Computed values

At the r²SCAN+rVV10 level, 4H-SiC(000-1) with one H on each top C atom, after adsorbing 2.0 HF per nm² (0.98 nm² cell) (remark: a rebuilt layer, which a real surface needn't reach; from a provisional projection; on the hexagonally stacked one of this polytype's two terraces) shows a mean F-Si ICOHP for added F bonded to 1 Si of -8.32 eV and an ICOBI bond index of the F–Si bonds, averaged over added F with Si coordination number 1 of 0.63.